Zn$_{6}$AuMn in No. 123, ↑↓↑↓ spin stacking of (100) planes by DFT-PBEsol → volume 13.9 A^3/atom
AlGa$_{2}$P$_{3}$ in No. 8, ε$_{biax}$ = +2% in the (010) plane by DFT-PBEsol → volume 20.8 A^3/atom
ZrAl$_{4}$GeS$_{10}$ in No. 38 by DFT-HSE06 → theoretical E$_{g}$^dir 1.613 eV
RuMg$_{2}$Ca in No. 63 by DFT (LDA) (remark: doubtful: it includes the strain energy of another functional's geometry) → ΔH$_{f}$ 0.02 eV atom⁻¹
B2 LaMg in No. 221 by HSE12+SOC → theoretical energy band gap 0.00 eV [experimental value: band gap 0 eV (a metal, no gap)]
AgBC4N4 in P-43m, +1.6% biaxial strain in the (001) plane by GAM → median photon energy of the optical transitions 7.747 eV, E$_{strain}$ 0.129 meV atom⁻¹, mean in-plane stress σ$_{∥}$ (positive = tensile) 0.105 GPa
BaAgCl6 in R-3m by DFT-HSE06 → theoretical energy band gap 0.00 eV
ordered CsAl$_{0.5}$Ga$_{0.5}$C$_{2}$O$_{6}$ in No. 2, uniaxially strained by +2% along [100] by DFT-PBEsol → volume 13.4 A^3/atom
ordered CdBe$_{2}$Se$_{1.5}$Te$_{1.5}$ in No. 156 by SG4 → m$_{h}$* (harmonic average over directions) 0.334 m_0
Rh$_{5}$Fe$_{2}$Si in No. 55 by MACE-MPA-0 (machine-learned potential) → volume 13.6 A^3/atom
Sn$_{2}$Rh in No. 64, uniaxially strained by -1% along [100] by HSE12 → theoretical energy band gap 0.00 eV [experimental value: unstrained Sn2Rh (C16, I4/mcm): band gap 0 eV (a metal, no gap)]
Al$_{2}$Cu$_{3}$Co$_{3}$ in No. 38 by PET-OMat-S (machine-learned potential) (remark: without LO-TO splitting) → highest optical phonon frequency at Γ 327 cm⁻¹
MnGa2Al6 in P-62m, P-62m order with 0% unlike pairs by DFT-PBEsol → volume 15.4 A^3/atom
Al$_{4}$Ag in No. 166, uniaxially strained by -3.6% along [1$\bar{1}$00] by DFT (LDA) → theoretical energy band gap 0.00 eV
C$_{12}$H$_{28}$NiP$_{2}$Se$_{4}$ in No. 14, at a pressure of 6 GPa by DD-RSH-CAM → theoretical energy band gap 5.15 eV
Ni$_{8}$Co$_{2}$MnFe in No. 162 by r2SCAN-L → electronic density of states near the Fermi level (within about 0.4 eV) 1.042 states/eV per atom, spin polarization near E$_{F}$ -57.53 %, maximum atom-resolved spin moment 3.221 μ_B